First-principles data

* wurtzite GaN (space group P63mc), complex formed by lithium incorporated on the gallium sublattice and a lithium interstitial, in its lowest form at each charge: DD-r2SCAN (remark: not checked against measurements) P_min (q = 0), lowest principal value of the elastic dipole tensor Pij (P > 0 for expansion) 4.3 eV, middle principal value of the elastic dipole tensor Pij at q = 0 (positive = expands the crystal) 7.8 eV, highest principal component of the elastic dipole tensor, P_max (charge state 0, positive for expansion of the host) 10.3 eV
* monoclinic O2Zr, complex formed by calcium incorporated on the zirconium sublattice and nitrogen incorporated on the oxygen sublattice, charge +3, on the O site with 3 Zr at 2.05 to 2.16 Å: r²SCAN Bader charge of one Zr atom 3.0 Å from the defect center 2.60 e, Bader charge of one O atom 3.2 Å from the defect center -1.34 e, partial charge q from Bader analysis of one O atom 3.3 Å away from the defect center, the lower in signed value of 2 types there -1.33 e, Bader charge of one O atom 3.3 Å from the defect center (higher value of the 2 types at that distance) -1.27 e, Bader charge of one O atom 3.4 Å from the defect center -1.32 e, Bader charge of one Zr atom 3.5 Å from the defect center 2.61 e
* bare AlN(10-10), C atom (in C4H10Ga; bonded to 3 H and C; one of 2 alike) of reacted GaEt3 (split into C4H10Ga (on Al and N) and C2H5 (on Al)), coverage 1.08 per nm²: r2SCAN+rVV10 (remark: other products may be lower) C-H bond length (min) 1.09 Å, longest C–H bond 1.11 Å, C-C bond distance 1.53 Å, z − z(top heavy atom of the adsorbate-free surface) 2.4 Å
* amorphous InGaZnO4 generated with a cooling rate of 3 K/ps, O atom (neighbours Zn at 1.96 Å (which has 5 O), Zn at 1.99 Å (4 O), Zn at 2.00 Å (4 O), In at 2.21 Å (6 O)), defect-free, quenched sample 6, 1 eV broadening, energy scale calibrated to ZnO's measured peak: r2SCAN with a full core hole (remark: such values missed their lab check; a learned potential made the glass) onset energy of the oxygen K-edge NEXAFS spectrum at the 0.25 Mb level 531.75 eV, spectral centroid Ec of the oxygen K-edge absorption in the range 528 to 548 eV 538.60 eV, O K-edge NEXAFS peak position (1st of 3) 533.9 eV, O K-edge XAS peak position (peak 2 of 3) 537.4 eV, O K-edge XANES peak position (peak 3 of 3) 539.5 eV